[RPBE//r2SCAN+rVV10] CdF2(111), reaction Cd(NH3)* + 2 F* → Cd vacancy + CdF2(NH3)(g) at a top Cd atom (originally bonded to 7 F), 1.50 nm² cell (remark: not checked against measurements): ΔE_des of the etch product = 2.47 eV
[r2SCAN+rVV10] SnF4(001), reaction Sn(NH2)* + 3 F* → Sn vacancy + SnF3(NH2)(g) at a top Sn atom (originally bonded to 6 F), periodic surface cell, 1.65 nm² in area (remark: not checked against measurements): ΔE_des of the etch product = 4.81 eV
[ωB97M-V//r2SCAN+rVV10] fluorinated monoclinic ZrO2(-111), with 18.0 F per nm², reaction Zr(NH2)* + 3 F* → Zr vacancy + ZrF3(NH2)(g) at a top Zr atom (originally bonded to 6 F; already out on the surface, 6.4 Å from its lattice site), in a rebuilt form of the surface, 1.33 nm² cell (remark: not checked against measurements; includes a rearrangement of the surface; the surface has many rebuilt forms, and lower ones may exist; the surface is metastable, as it has a lower form): ΔE_des of the etch product = 3.00 eV
[HSE06-D3(BJ)//r2SCAN+rVV10] NiF2(110), reaction Ni(NH3)* + 2 F* → Ni vacancy + NiF2(NH3)(g) at a top Ni atom (originally bonded to 5 F), periodic surface cell, 1.20 nm² in area (remark: not checked against measurements): ΔE_des of the etch product = 5.60 eV
[RPBE//r2SCAN+rVV10] amorphous ZrF4, reaction Zr(hfac)4* → Zr vacancy + Zr(hfac)4(g) at a top Zr atom (originally bonded to 6 F), 1.39 nm² cell (remark: not checked against measurements; a state may be metastable; crowded by its periodic images; one site of one small amorphous model): ΔE_des of the etch product = -2.99 eV
[RPBE//r2SCAN+rVV10] six-coordinated surface site of ScF3(100), reaction Sc(OCH3)2* + F* → Sc vacancy + ScF(OCH3)2(g) at a top Sc atom (originally bonded to 6 F), periodic surface cell, 1.62 nm² in area (remark: not checked against measurements; includes a rearrangement of the surface; the vacancy's form may be peculiar to r2SCAN+rVV10): ΔE_des of the etch product = 3.87 eV